First-principles data

We ran r2SCAN on an O atom (bonded to 1 In and 2 Ga; 2.99 Å from the defect) at an O vacancy holding one H (charge -1; as H on metal; the missing O was bonded to 2 Ga and 1 Zn; nearest metals Ga at 1.9 Å, Zn at 2.5 Å, Ga at 2.9 Å, Ga at 3.1 Å and In at 3.6 Å) in amorphous InGaZnO4 (remark: not checked against measurements; a learned potential made the glass; metals trap two of the electrons, and in HSE06 such forms are almost never as stable as charge +1; includes a lasting rearrangement of the glass; without the cell's charged background, about 0.2 eV higher per unit of positive charge; with the core hole its sign may differ) and found that its initial-state contribution to the O 1s binding energy shift from the average over O atoms in the defect-free film is 0.07 eV and its initial-state O 1s core-level shift (CLS) from the same atom's binding energy in the pristine structure is 0.17 eV.